We ran optB88-vdW on tetragonal AuInTe2 [I-42d] (at the lattice parameters of AgInTe2) and found that its computed bandgap is 0.00 eV. We ran hybrid DFT (HSE06) on Mg3BAsO3 [P63/mmc] and found that its computed bandgap is 1.51 eV. We ran hybrid DFT (HSE06) on trigonal ordered Mg0.5Cd0.5S0.5Se0.5 [P3m1] (under biaxial strain of -1.5% in the (0001) plane) and found that its computed bandgap is 2.34 eV. When rhombohedral ordered Mg0.8Zn0.2Se [R3m] (uniaxially strained by +3% along [1-100], zero transverse strain) is calculated with HISS, the computed bandgap is 3.22 eV. We ran HSE12s on orthorhombic NiGe [Pnma] and found that its computed bandgap is 0.00 eV. When ZrSn2O6 [P-31m] is calculated with hybrid DFT (HSE06), the computed bandgap is 5.03 eV. When tetragonal magnesium telluride [P4/nmm] is calculated with r²SCAN+D3(BJ), the computed bandgap is 2.36 eV. Experiment gives MgTe (zincblende, F-43m) a band gap of 3.4 eV (direct, low temperature). When α-Bi2SeO5 is calculated with HSE06+D3(BJ), the computed bandgap is 4.13 eV.